WTeSe (P6_3mc, No. 186) by SCAN (remark: doubtful: it includes the strain energy of another functional's geometry) -> mixing energy relative to WTe2 and WSe2 in the P63/mmc structure 25.53 meV per atom